DFT results

| crystal | space group | case | theory | remark | result |
|---|---|---|---|---|---|
| monoclinic RaN2 | C2/c, #15 | +1.5% (010) biaxial strain, out-of-plane dimension fixed | r2SCAN | - | mean distance to the nearest neighbour 1.737 Å; shortest distance from Ra to its first shell of neighbours 2.752 Å; longest distance from Ra to its first shell of neighbours 3.153 Å |
| trigonal NbMo3SSe7 | P3m1, #156 | under biaxial strain of +1.6% in the (0001) plane | r2SCAN+rVV10 | - | volume 21.2 Å³ per atom |
| orthorhombic NiMnO2F2 | Cmmm, #65 | - | rVV10 | not the ground state | lowest optical phonon at the zone centre (negative if imaginary) 64.09 cm⁻¹ |
| tetragonal HfAu2 | I4/mmm, #139 | under 3 GPa pressure | SevenNet-l3i5 (machine-learned potential) | without LO-TO splitting | highest zone-center phonon frequency 137 cm⁻¹ |
| CeNF | R-3m | - | revM06 | - | theoretical band gap 4.29 eV |
| Co4Ni3Cu | P2/m | - | MACE-MPA-0 (machine-learned potential) | - | bulk modulus 207 GPa |
| rhombohedral Zr4NbCN4 | R3m, #160 | under biaxial strain of +3.6% in the (0001) plane | PBEsol | - | energy relative to the unstrained cell 44.73 meV/atom; mean in-plane stress, positive in tension 16.33 GPa |
| monoclinic SrCa3Ge4O12 | Pm, #6 | - | B1WC | - | theoretical smallest direct gap 3.389 eV |